cubic V$_4$SiS$_8$ (space group F-43m) was studied in r2SCAN (remark: doubtful; without LO-TO splitting), where its top optical phonon equals 468 cm⁻¹.

tetragonal magnesium indium telluride (MgIn$_2$Te$_4$) (space group P-42m) was studied in r2SCAN (remark: without LO-TO splitting), where its top optical phonon equals 258 cm⁻¹.

rhombohedral ordered Hg$_{0.75}$Zn$_{0.25}$Se (space group R3m) was studied in SevenNet-0 (machine-learned potential) (remark: without LO-TO splitting), where its top optical phonon equals 188 cm⁻¹.

Within r2SCAN, trigonal KGeO$_6$I (space group P312) (uniaxial strain ε = +2.4% along [1-100]) (remark: without LO-TO splitting) is found to have a top optical phonon of 717 cm⁻¹.

monoclinic Cd$_5$MgS$_6$ (space group Cm) ((010) biaxial strain, ε = -2.4%) was studied in r2SCAN (remark: without LO-TO splitting), where its top optical phonon equals 350 cm⁻¹.

tetragonal AgAu$_4$Ni (space group P4/mmm) (+1.5% shear, axes [100] and [001]) was studied in PBEsol (remark: without LO-TO splitting), where its top optical phonon equals 221 cm⁻¹.

Within MACE-MPA-0 (machine-learned potential), trigonal Mo$_2$W$_3$Nb$_4$ (space group P-3m1) (remark: without LO-TO splitting) is found to have a top optical phonon of 237 cm⁻¹.

tetragonal Au$_2$La$_4$O (space group I4/mmm) was studied in PBEsol (remark: without LO-TO splitting), where its top optical phonon equals 351 cm⁻¹.

tetragonal Al$_5$Cu$_4$Ru (space group P4/m) was studied in PBEsol (remark: without LO-TO splitting), where its top optical phonon equals 385 cm⁻¹.

trigonal Sc$_3$N$_2$ (space group P-3m1) ((0001) biaxial strain, ε = +0.5%) was studied in r2SCAN (remark: without LO-TO splitting), where its top optical phonon equals 535 cm⁻¹.

Within PBEsol, trigonal Sn$_2$Ir$_2$Mg (space group P-3m1) (remark: without LO-TO splitting) is found to have a top optical phonon of 301 cm⁻¹.

Within PET-OMat-S (machine-learned potential), tetragonal AlNaSiSe$_4$ (space group I-4) (cell parameters taken from AgAlSiSe$_4$) (remark: without LO-TO splitting) is found to have a top optical phonon of 417 cm⁻¹.

Cu3Au-type Pt$_3$Cr ((001) biaxial strain, ε = +1.5%) was studied in BEEF-vdW (remark: without LO-TO splitting), where its top optical phonon equals 189 cm⁻¹.

Na2ThBr6 (space group P-31m) was studied in r²SCAN+D3(BJ) (remark: without LO-TO splitting), where its top optical phonon equals 189 cm⁻¹.

Within PBEsol, tetragonal ordered BeS$_{0.5}$Te$_{0.5}$ (space group I-42d) ((001) biaxial strain, ε = +1.2%) (remark: without LO-TO splitting) is found to have a top optical phonon of 584 cm⁻¹.

Within PBEsol, trigonal In$_3$CuNi$_2$ (space group P-3m1) (remark: without LO-TO splitting) is found to have a top optical phonon of 180 cm⁻¹.